First-principles data

Mg30ZnFeO32 (P4/mmm)
functional: HSE06 hybrid DFT
magnitude of the largest Fe magnetic moment within atomic spheres: 3.43 μB

potassium manganese trichloride (No. 127)
functional: HSE06 hybrid DFT
magnitude of the largest Mn magnetic moment within atomic spheres: 4.48 μB
measured: KMnCl3 (β, Pnma): ordered moment 3.78 μB (for Mn, spiral magnetic structure)

Y2TiZnAs2O2 (P-4m2)
functional: HSE06 hybrid DFT
magnitude of the largest Ti magnetic moment within atomic spheres: 0.89 μB

FeZnCa2Si4O12 (No. 5)
functional: HSE06 hybrid DFT
magnitude of the largest Fe magnetic moment within atomic spheres: 3.48 μB

MnP2O7 (No. 14)
functional: HSE06 hybrid DFT
magnitude of the largest Mn magnetic moment within atomic spheres: 2.57 μB

UO5As (No. 15)
functional: HSE06 hybrid DFT
magnitude of the largest U magnetic moment within atomic spheres: 0.87 μB

InSr5Se6 (No. 12)
functional: HSE06 hybrid DFT
magnitude of the largest In magnetic moment within atomic spheres: 0.30 μB

Fe6OF11 (No. 8)
functional: HSE06 hybrid DFT
magnitude of the largest Fe magnetic moment within atomic spheres: 3.87 μB
magnitude of the largest O magnetic moment within atomic spheres: 0.24 μB

MoNaF4 (No. 14)
functional: HSE06 hybrid DFT
magnitude of the largest Mo magnetic moment within atomic spheres: 1.68 μB

GaMnCsF6 (No. 74)
functional: HSE06 hybrid DFT
magnitude of the largest Mn magnetic moment within atomic spheres: 4.23 μB

Nb4FeMnO12 (No. 4)
functional: HSE06 hybrid DFT
magnitude of the largest Mn magnetic moment within atomic spheres: 4.21 μB
magnitude of the largest Fe magnetic moment within atomic spheres: 3.47 μB

Mn2CaO4 marokite
functional: HSE06 hybrid DFT
magnitude of the largest Mn magnetic moment within atomic spheres: 3.29 μB
measured: ordered moment 3.6 μB (orthorhombic, for Mn, 4.2 K)

Cr2Ti2O7 (C2/m)
functional: HSE06 hybrid DFT
magnitude of the largest Cr magnetic moment within atomic spheres: 2.47 μB

Li4CuCo5O12 (C2/m)
functional: HSE06 hybrid DFT
magnitude of the largest Co magnetic moment within atomic spheres: 1.03 μB
magnitude of the largest Cu magnetic moment within atomic spheres: 0.57 μB
magnitude of the largest O magnetic moment within atomic spheres: 0.14 μB

Li4PtIrO6 (C2)
functional: HSE06 hybrid DFT
magnitude of the largest Ir magnetic moment within atomic spheres: 0.51 μB

niobium(IV) sulfide (No. 160)
functional: HSE06 hybrid DFT
magnitude of the largest Nb magnetic moment within atomic spheres: 0.46 μB